Computed values

| Formula | Space group | Theory | Remark | Heat of formation [eV per atom] |
|---|---|---|---|---|
| KLaIn2I5Cl | P1 | hybrid DFT (HSE06) | - | -1.39 |
| BeInAlTeSe3 | P1 | rVV10 | doubtful: it includes the strain energy of another functional's geometry | -0.59 |
| Cs₂Be₂PAs | #187 | DFT (PBEsol) | - | -0.33 |
| half-Heusler MgAuSn | - | r2SCAN+SOC | - | -0.50 |
| CeSH | #194 | hybrid DFT (HSE06) | - | -1.97 |
| CsRbBr2 | R-3m | r2SCAN+rVV10+SOC | - | -2.16 |
| Ag₂PdF₃Br | #38 | OFR2 | - | -0.88 |
| HfMoSn₂S₈ | #12 | DFT (r2SCAN) | - | -0.79 |